DFT results

Calculations on ordered Mo0.25W0.75Se3 (R-3) with HSE06 hybrid DFT yield a formation energy referenced to the Im-3 phases of WSe3 and MoSe3 of 1.251 meV per atom.